formula  symmetry  case  method  surface energy [J/m2]
orthorhombic lanthanum magnesium silicide La$_{3}$Mg$_{4}$Si$_{4}$  Immm  (001) facet  DFT-r2SCAN  1.04
BaPt2  Fd-3m  (111) surface  DFT-r2SCAN  0.90